DFT results

formula, space group, system, theory, lowest ω_opt(Γ) (< 0 if imaginary) [1/cm]
trigonal GaSc2N3, #164, on the lattice of Sc2AlN3, SevenNet-0 (machine-learned potential), 117.0